Computed values

DFT-LDA predicts that HgMgO2 (R-3m) has a volume of 12.8 Å³/atom. r2SCAN meta-GGA gives IrCu2Ti (Fm-3m) a volume of 13.2 Å³/atom. DFT (PBEsol) predicts that Cd2Pb2S3Se (R-3m) has a volume of 23.1 Å³/atom. r2SCAN meta-GGA gives SnLaMg (I4/mmm) a volume of 28.9 Å³/atom. DFT-LDA predicts that Ti2Te (I4/mmm) has a volume of 17.5 Å³/atom. SCAN gives AlW (P63/mmc) a volume of 15.1 Å³/atom. SCAN+rVV10 predicts that SnCaF4 (P4/mmm) has a volume of 14.7 Å³/atom. PBEsol+D3(BJ) gives Sn2ZnMgP3Sb (P1) a volume of 24.6 Å³/atom.